Crystal & Space group & System & Theory & Remark & Result \\
\hline
Zr$_{2}$BiAs & P6$_{3}$/mmc & Cd-for-Bi substitution, 1 in 8 & PET-MAD-S 1.6 (machine-learned potential) & - & substitutional energy 1.45 eV \\
diindium pentatelluride(II) & C2/c & - & rVV10 & - & average layer-to-layer distance 6.760 Å \\
β-Al2TiO5 & Cmcm & Pd substituting for Al, 25% Pd & rSCAN & - & net spin magnetization integrated over the cell 1 μ_B; highest spin magnetic moment among all atomic sites 0.614 μ_B \\
Ta4AlC3 & P63/mmc & Cl substituting for C (site 1 of 2), 4.17% Cl & r2SCAN+D3(BJ)-ATM & - & near-Fermi-level density of states (DOS, window half-width ≈ 0.4 eV) 0.316 states/eV per atom \\
PtPd$_{2}$Al & I4/mcm & - & EAM (force field) & doubtful & modulus of rigidity (Hill average) 54.36 GPa; E$_{VRH}$ 149.6 GPa; elastic constant C$_{11}$ 245.6 GPa; elastic constant C$_{12}$ 175.9 GPa; elastic constant C$_{13}$ 179.1 GPa; elastic constant C$_{33}$ 254.7 GPa \\
Ba$_{9}$Ge$_{4}$O & C2/m & neutral Ge vacancy defect, 28-atom cell, from the pure elements & r²SCAN & - & E$_{form}$ 2.44 eV \\
Ca$_{4}$Pt$_{8}$Al$_{5}$GaSi$_{2}$ & Cmm2 & far pair & MS-B86bl & doubtful: it includes the strain energy of another functional's geometry & defect pairing energy (negative when pairing is favourable) 0.000 eV \\
Ca$_{5}$Si$_{2}$Bi & Fmmm & neutral Si vacancy defect, 32-atom cell, from the pure elements & HSE06 & doubtful: it includes the strain energy of another functional's geometry & E$_{form}$ 2.35 eV \\
WMo3S4Se4 & Imm2 & V substituting for Mo (next to 3 S and 3 Se), 1 in 6 & r2SCAN+rVV10 & - & a-axis lattice constant 3.248 Å; b 25.41 Å; cell length c 5.616 Å; average distance from the dopant site to its 6 nearest neighbors 2.413 Å; atomic volume change ΔΩ/Ω$_{0}$ -0.892 % \\
Ba5SnS6 & C2/m & - & PET-OMat-S (machine-learned potential) & - & cell volume per atom 32.3 Å³/atom \\
LaO$_{2}$ & Immm & Zr-for-La substitution, 1 in 10 & r2SCAN-L & doubtful: it includes the strain energy of another functional's geometry & substitutional energy 0.87 eV \\
CaMgAsO4F & C2/c & Bi substituting for Ca, 1 in 4 & HISS & - & theoretical width of the largest electronic gap close to E$_{F}$ 3.978 eV; theoretical HOMO-LUMO gap 2.430 eV; net spin magnetization integrated over the cell 1 μ_B; highest spin magnetic moment among all atomic sites 0.286 μ_B \\
Sc3SnN2 & P63/mmc & - & r2SCAN+SOC & - & near-Fermi-level density of states (DOS, window half-width ≈ 0.4 eV) 0.247 states/eV per atom \\
Y$_{3}$Cu$_{4}$Zn$_{2}$(010) & C2/m & 8.5 Å film & r²SCAN & - & mean nearest-neighbor separation 2.590 Å; height difference between the highest and lowest nuclei in the film 6.455 Å; minimum distance between any two atoms 2.372 Å \\
Al3Ga3PAs2Sb3 & Cm & - & PBEsol & - & ΔH$_{f}$ -0.21 eV atom⁻¹ \\
SrRuSi$_{3}$ & I4mm & neutral Si vacancy defect (4-fold site), 25-atom cell, from the pure elements & r²SCAN & - & E$_{form}$ 1.99 eV \\
BaPt$_{2}$Ga$_{2}$(100) & P4/nmm & 8.9 Å film & r²SCAN & - & mean nearest-neighbor separation 2.657 Å; height difference between the highest and lowest nuclei in the film 7.003 Å; minimum distance between any two atoms 2.479 Å \\
InAlPAs & Cm & - & HSE06 & - & a-axis lattice constant 13.54 Å; b 4.085 Å; cell length c 7.079 Å; ρ 4.265 g/cm3; mean nearest-neighbor separation 2.437 Å; angle β between the conventional lattice vectors a and c 99.97 degrees \\
EuI2 & P21/c & (010) surface, 8.1 Å film & PBEsol & - & magnetization M 2.33 μ_B/atom \\
BaScSn(100) & P4/nmm & 7.4 Å film & r2SCAN+rVV10 & - & near-Fermi-level density of states (DOS, window half-width ≈ 0.2 eV) 1.322 states/eV per atom \\
FeTi$_{2}$Si$_{2}$ & C2/m & - & PET-OMat-S (machine-learned potential) & - & min. optical phonon freq. at Γ (imag. as negative) 142.2 cm^-1 \\
K$_{2}$FeRuS$_{6}$ & R3m & - & MS2 & - & theoretical band gap 0.00 eV \\
Cs2GeCl5Br & I4mm & - & r²SCAN & doubtful & directional harmonic mean hole mass ⟨1/m$_{h}$*⟩⁻¹ 1.570 m₀ \\
silver aluminum selenide & R$\bar{3}$m & - & TPSS & doubtful: it includes the strain energy of another functional's geometry & ΔH$_{f}$ -0.54 eV atom⁻¹ \\